Calculated properties

compound; symmetry; system; method; maximum displacement of a host atom from its unrelaxed position [Å]
trigonal ordered MoS1.25Se0.75; P3m1; neutral vacant Se site (site 3 of 3), cell size N_atoms = 36; r2SCAN+D3(BJ); 0.044
orthorhombic Ti4ZnN2; Cmcm; neutral Zn-on-Ti antisite defect (14-fold site), cell size N_atoms = 42; r²SCAN; 0.161
Ba3Zn4Si4; Immm; neutral Zn interstitial, 33-atom cell; r²SCAN; 0.530
MgCd4Zn2Te7; Imm2; neutral Te interstitial, 28-atom cell; HSE06; 1.458